Simulation summary

monoclinic In3Au2Sc2 in C2/m; PET-MAD-S 1.6 (machine-learned potential); Hill shear modulus: 13.17 GPa; modulus of elasticity (Hill average): 37.46 GPa; Poisson's ratio (Voigt–Reuss–Hill average): 0.422; longitudinal sound velocity v_l (polycrystalline): 3.296 km s⁻¹; transverse acoustic velocity v_T in polycrystalline form: 1.209 km s⁻¹; elastic Debye temperature θ_D: 146.3 K
monoclinic V2LaO6 in C2/m; SevenNet-0 (machine-learned potential) (remark: doubtful: it relaxed to a cell whose proportions differ from the given one's by over 8%); Hill shear modulus: 22.98 GPa; modulus of elasticity (Hill average): 63.32 GPa; Poisson's ratio (Voigt–Reuss–Hill average): 0.378; longitudinal sound velocity v_l (polycrystalline): 5.616 km s⁻¹; transverse acoustic velocity v_T in polycrystalline form: 2.489 km s⁻¹; elastic Debye temperature θ_D: 326.8 K
monoclinic Fe4Mn in C2/m; MACE-MPA-0 (machine-learned potential); Hill shear modulus: 81.79 GPa; modulus of elasticity (Hill average): 203.0 GPa; Poisson's ratio (Voigt–Reuss–Hill average): 0.241; longitudinal sound velocity v_l (polycrystalline): 5.467 km s⁻¹; transverse acoustic velocity v_T in polycrystalline form: 3.194 km s⁻¹; elastic Debye temperature θ_D: 466.8 K
cubic cesium hexachlorocerate(IV) in Fm-3m; DFT (PBEsol); Hill shear modulus: 4.83 GPa; modulus of elasticity (Hill average): 12.51 GPa; second-order elastic constant C11: 15.14 GPa; second-order elastic constant C12: 7.65 GPa; second-order elastic constant C44: 5.73 GPa
Ag3AsSSe3 in Cm; PET-OMat-S (machine-learned potential); Hill shear modulus: 10.77 GPa; modulus of elasticity (Hill average): 28.80 GPa; Poisson's ratio (Voigt–Reuss–Hill average): 0.337; longitudinal sound velocity v_l (polycrystalline): 2.858 km s⁻¹; transverse acoustic velocity v_T in polycrystalline form: 1.416 km s⁻¹; elastic Debye temperature θ_D: 160.2 K
tetragonal AuCaAs in P4/nmm; PET-OMAD-S (machine-learned potential); Hill shear modulus: 27.84 GPa; modulus of elasticity (Hill average): 72.88 GPa; E − E(P-6m2): 108.7 meV/atom; Poisson's ratio (Voigt–Reuss–Hill average): 0.309; longitudinal sound velocity v_l (polycrystalline): 3.519 km s⁻¹; transverse acoustic velocity v_T in polycrystalline form: 1.851 km s⁻¹
orthorhombic Fe2LaSi2N in Cmmm; MACE-MPA-0 (machine-learned potential) (remark: not the ground state; doubtful); Hill shear modulus: 84.81 GPa; modulus of elasticity (Hill average): 212.4 GPa; highest Γ-point phonon frequency of the simulation cell: 331.1 1/cm; Poisson's ratio (Voigt–Reuss–Hill average): 0.252; longitudinal sound velocity v_l (polycrystalline): 6.361 km s⁻¹; transverse acoustic velocity v_T in polycrystalline form: 3.663 km s⁻¹
monoclinic Pb2CdMgCs4 in C2/m; SOGGA; Hill shear modulus: 5.21 GPa; modulus of elasticity (Hill average): 13.54 GPa; Poisson's ratio (Voigt–Reuss–Hill average): 0.300; longitudinal sound velocity v_l (polycrystalline): 1.915 km s⁻¹; transverse acoustic velocity v_T in polycrystalline form: 1.023 km s⁻¹